HfSe2 on ZrS2
functional: HSE06 with r2SCAN's spin-orbit shift
calculated E$_{g}$(ZrS$_{2}$): 1.981 eV
calculated E$_{g}$(HfSe$_{2}$): 1.132 eV

rhombohedral Ga$_{3}$PO$_{7}$(11$\bar{2}$0) covered by cubic TaC(100)
functional: r2SCAN+rVV10 with HSE06 band edges
remark: this method failed a lab check: a barrier's change between two metals on one substrate
φ$_{Bn}$: 1.53 eV
φ$_{Bp}$: 3.94 eV

amorphous Y0.9Hf0.1O1.13N0.28 on GaN
functional: dielectric-dependent PBE0
remark: a learned potential made the glass
calculated electronic band gap of the insulating layer: 3.951 eV

Ge(111) contacted by Sc
functional: DFT-r2SCAN
interface energy per unit area: -3.54 J/m2

amorphous Al$_{0.7}$Ti$_{0.3}$O$_{1.65}$ in contact with monolayer WS$_{2}$
functional: dielectric-dependent PBE0
remark: a learned potential made the glass; this method failed its lab check
calculated electronic band gap of the insulating layer: 6.059 eV

amorphous Si$_{0.9}$Sc$_{0.1}$O$_{1.95}$ in contact with Si
functional: DFT-r2SCAN
remark: a learned potential made the glass; this method failed its lab check
volumetric mass density of the gate dielectric: 2.341 g/cm3
high-frequency dielectric constant of the insulator: 2.259

3C-SiC(001) contacted by Pt$_{3}$Sn
functional: r2SCAN with HSE06 band edges
remark: this method failed its lab check
φ$_{Bn}$: 0.80 eV
φ$_{Bp}$: 1.42 eV

Ge in place of Si at the interface of ZrSi2(010) on Si(001), 0.42×10¹⁴ per cm²
functional: DFT-r2SCAN
remark: an idealized interface; this method failed its lab check
Schottky barrier height change for electrons relative to the clean interface: 0.00 eV